Simulation summary

interface between Pb(111) and NaTaO3(001) (orthorhombic perovskite type) by r2SCAN+rVV10 with HSE06 band edges → n-type Schottky barrier 0.203 eV
TbMg(110) [Pm-3m]/BeSe(110) [F-43m] interface by r2SCAN+rVV10 with HSE06 band edges (remark: this method failed a lab check: a barrier's change between two metals on one substrate; 4f levels left out) → n-type Schottky barrier 0.969 eV, p-type Schottky barrier 2.37 eV
4H-SiC/GeO2 interface by r2SCAN with hybrid band edges (remark: a learned potential made the glass; this method failed a lab check: barrier for electrons) → conduction band step from 4H-SiC to GeO2 0.0540 eV
Sc on Ga2AsSb(001) by r2SCAN with HSE06 band edges (remark: this method failed a lab check: a barrier's change between two contacts on one III–V crystal; this method failed a lab check: a barrier's change between two nitrides or other such compounds on Si or Ge) → n-type Schottky barrier -0.166 eV, p-type Schottky barrier 0.578 eV
interface between Nb(110) and SrO(110) (rock salt type) by r2SCAN+rVV10 with HSE06 band edges → n-type Schottky barrier 0.634 eV
FeCo(110) [Pm-3m]/Sb2Se3(100) [Pnma] interface by r2SCAN+rVV10 with HSE06 band edges (remark: this method failed a lab check: a barrier's change between two metals on one substrate) → n-type Schottky barrier 0.605 eV, p-type Schottky barrier 0.736 eV
K(110) [Im-3m]/NaHoS2(10-14) [R-3m] interface by r2SCAN+rVV10 with HSE06 band edges (remark: this method failed a lab check: a barrier's change between two metals on one substrate; 4f levels left out) → n-type Schottky barrier 0.109 eV, p-type Schottky barrier 3.00 eV
Pm-3m FeRh(110) on Fm-3m Xe(110) by r2SCAN+rVV10 with HSE06 band edges (remark: this method failed a lab check: a barrier's change between two metals on one substrate) → n-type Schottky barrier 2.97 eV, p-type Schottky barrier 4.00 eV
HfN(100) [Fm-3m]/SrSe(100) [Fm-3m] interface, fit 2 by r2SCAN+rVV10 with HSE06 band edges (remark: this method failed a lab check: a barrier's change between two metals on one substrate) → n-type Schottky barrier 0.0666 eV, p-type Schottky barrier 2.87 eV
I4/mmm TiAl3(101) on Pmn21 Cu2CdSiS4(010) by r2SCAN+rVV10 with HSE06 band edges (remark: this method failed a lab check: a barrier's change between two metals on one substrate) → n-type Schottky barrier 1.09 eV, p-type Schottky barrier 1.27 eV
LuS(100) [Fm-3m]/SiC(100) [F-43m] interface by r2SCAN+rVV10 with HSE06 band edges (remark: this method failed a lab check: a barrier's change between two metals on one substrate) → n-type Schottky barrier 0.768 eV, p-type Schottky barrier 1.46 eV
Ir(111)–WSe2 monolayer interface by r2SCAN+rVV10 with HSE06 band edges (remark: this method failed a lab check: a barrier's change between two contacts, against spectra) → n-type Schottky barrier 0.985 eV, p-type Schottky barrier 0.764 eV
Nb(110) [Im-3m]/Te(10-10) [P3_121] interface by r2SCAN+rVV10 with HSE06 band edges (remark: this method failed a lab check: a barrier's change between two metals on one substrate) → n-type Schottky barrier 0.437 eV, p-type Schottky barrier -0.0250 eV
Fm-3m Al(111) on Pcca BiGaO3(010) by r2SCAN+rVV10 with HSE06 band edges (remark: this method failed a lab check: a barrier's change between two metals on one substrate) → n-type Schottky barrier 1.20 eV, p-type Schottky barrier 1.74 eV
Au(110) [Fm-3m]/LiO(10-10) [P6_3/mmc] interface by r2SCAN+rVV10 with HSE06 band edges (remark: this method failed a lab check: a barrier's change between two metals on one substrate) → n-type Schottky barrier 3.06 eV, p-type Schottky barrier 1.30 eV
ZrSi2(010) [Cmcm]/Nd2O2Te(103) [I4/mmm] interface, fit 4 by r2SCAN+rVV10 with HSE06 band edges (remark: this method failed a lab check: a barrier's change between two metals on one substrate; 4f levels left out) → n-type Schottky barrier 0.488 eV, p-type Schottky barrier 1.68 eV
VNi3(112) [I4/mmm]/HfS2(0001) [P-3m1] interface by r2SCAN+rVV10 with HSE06 band edges (remark: this method failed a lab check: a barrier's change between two metals on one substrate) → n-type Schottky barrier 0.222 eV, p-type Schottky barrier 1.62 eV
Pd2Si(10-10) [P-62m]/AlAs(110) [F-43m] interface by r2SCAN+rVV10 with HSE06 band edges (remark: this method failed a lab check: a barrier's change between two metals on one substrate) → n-type Schottky barrier 1.02 eV, p-type Schottky barrier 0.958 eV
Zr(10-11) [P6_3/mmc]/MoTe2(0001) [P6_3/mmc] interface by r2SCAN+rVV10 with HSE06 band edges (remark: this method failed a lab check: a barrier's change between two metals on one substrate) → n-type Schottky barrier 0.492 eV, p-type Schottky barrier 0.716 eV
P-421c Pd4Se(001) on Fd-3m Si(100) by r2SCAN+rVV10 with HSE06 band edges (remark: this method failed a lab check: a barrier's change between two metals on one substrate) → n-type Schottky barrier 0.499 eV, p-type Schottky barrier 0.617 eV
IrO2(100) [P4_2/mnm]/MoTe2(0001) [P6_3/mmc] interface by r2SCAN+rVV10 with HSE06 band edges (remark: this method failed a lab check: a barrier's change between two metals on one substrate) → n-type Schottky barrier 0.563 eV, p-type Schottky barrier 0.645 eV
Ag(111) [Fm-3m]/HgCdO2(11-1) [C2/m] interface by r2SCAN+rVV10 with HSE06 band edges (remark: this method failed a lab check: a barrier's change between two metals on one substrate) → n-type Schottky barrier 0.0941 eV, p-type Schottky barrier 1.76 eV
PtAl(111) [P2_13]/Rb2PbCl6(111) [Fm-3m] interface by r2SCAN+rVV10 with HSE06 band edges (remark: this method failed a lab check: a barrier's change between two metals on one substrate) → n-type Schottky barrier -0.384 eV, p-type Schottky barrier 2.66 eV
CoPt(101) [P4/mmm]/MoS2(0001) [P6_3/mmc] interface by r2SCAN+rVV10 with HSE06 band edges (remark: this method failed a lab check: a barrier's change between two metals on one substrate) → n-type Schottky barrier 0.558 eV, p-type Schottky barrier 0.888 eV